DFT results

* AlN(10-10), with one NH2 on each top Al and one H on each top N, band of the antisymmetric deformation of CH3 bonded to N (mixed with the antisymmetric deformation of CH3 bonded to C; scissor of CH2 bonded to C and N; 7 modes per cell) at the reacting site after the step N-H* + Hf(NEtMe)4 → N-Hf(NEtMe)3* + HNEtMe, 0.9 nm² cell: DFT (PBEsol) (remark: not checked against measurements; the product may have lower forms) absolute IR intensity A per cell (E-field perpendicular to the surface) 4.8 km/mol